Calculated properties

elemental ruthenium (Fm-3m, #225), Ru-site Cd at the (111) ISF by r2SCAN (VASP) -> Bader charge of Cd at the site nearest the fault plane 0.3 e, d_min(Cd–Ru) at the site closest to the fault plane 2.723 Å, off-site shift Δr(Cd) at the site closest to the fault 0.08 Å, Bader charge on Cd in the bulk-like region far from the fault 0.3 e, shortest nearest-neighbour distance d(Cd–Ru) at a site remote from the fault 2.765 Å, Cd off-site displacement (far from the fault plane) 0.00 Å
gallium monophosphide (F-43m, #216), Ga-site Cd at the (111) ISF, in the q = -1 charge state by r2SCAN (VASP) -> Bader charge of Cd at the site nearest the fault plane 0.6 e, d_min(Cd–P) at the site closest to the fault plane 2.506 Å, off-site shift Δr(Cd) at the site closest to the fault 0.01 Å, Bader charge on Cd in the bulk-like region far from the fault 0.6 e, shortest nearest-neighbour distance d(Cd–P) at a site remote from the fault 2.497 Å, Cd off-site displacement (far from the fault plane) 0.01 Å
interstitial Cd in a-SiCN:H with 39 at.% H, defect charge 0, ensemble average over cells by r²SCAN (remark: the glass is a bond-switching model) -> Q_Bader(Cd) at the initial minimum of the migration path 0.17 e, net spin moment at the start of migration 0 μ_B, nearest-neighbor distance of Cd in the initial state of migration 2.61 Å, strain energy of the glass in the initial state of migration 0.73 eV